Computed values

Task: estimate the optB88-vdW//r2SCAN+rVV10 result for the reaction O-H* + Ru(EtCp)2 → O-Ru(EtCp)* + EtCpH (Ru(EtCp)2 = bis(ethylcyclopentadienyl)ruthenium) at a full inhibitor layer of butylphosphonic acid (bound by BuPO3H2 + OH* → PC4H10O3* + H2O; 3.4 per nm²) on amorphous SiO2 with 4.1 OH per nm² (1.45 nm² cell) (remark: not checked against measurements; from a constrained structure, not a true saddle; one patch of a glass that a learned potential made; the slab has a lower form).
Answer: E_TS − E(separated reactants) 6.54 eV and activation energy E_a referenced to the adsorbed state 7.70 eV

Task: estimate the optB88-vdW//r2SCAN+rVV10 result for the reaction HfI4 → HfI3* + I* at a full inhibitor layer of 3-hexyne (bound by hexyne → C6H9* + ½ H2; 3.2 per nm²), less one molecule per cell, on bare Ru(0001) slab (1.57 nm² surface unit cell) (remark: not checked against measurements; from a constrained structure, not a true saddle; the inhibitors move aside, over an unknown barrier; the top may be a constrained point on the way into the layer).
Answer: E_TS − E(separated reactants) -0.20 eV and ΔE‡ shift of the TS level by the inhibitor (inhibited − uninhibited, best site on each) 4.44 eV

Q: What does r2SCAN+rVV10 give for the reaction N-H* + MoO2Cl2 → N-MoO2Cl* + HCl at a full inhibitor layer of dichlorodimethylsilane (bound by SiMe2Cl2 + H* → SiC2H6Cl* + HCl; 2.6 per nm²), less one molecule per cell, on amorphous Si3N4 with 4.3 NH2 and 4.3 NH per nm² (1.16 nm² cell) (remark: not checked against measurements; from a constrained structure, not a true saddle; its edge-sharing tetrahedra may be unusually reactive; one patch of a glass that a learned potential made; the products lie above the transition state; the slab has a lower form)?
A: The E_TS − E(separated reactants) is -0.58 eV.

Task: estimate the rev-vdW-DF2//r2SCAN+rVV10 result for the reaction MoCl5 → MoCl4* + Cl* at a full inhibitor layer of butyl(dimethylamino)dimethylsilane (bound by SiMe2(nBu)(NMe2) → SiC8H20N* + ½ H2; 2.0 per nm²), less one molecule per cell, on bare W(110) slab (1.48 nm² surface unit cell) (remark: not checked against measurements; from a constrained structure, not a true saddle).
Answer: E_TS − E(separated reactants) -5.83 eV and ΔE‡ shift of the TS level by the inhibitor (inhibited − uninhibited, best site on each) 0.31 eV